Computed values

compound; symmetry; system; method; electron band mass [m₀]
Hf2CN4; P-3m1, no. 164; ε_biax = +3% in the (0001) plane; DFT-LDA; 1.12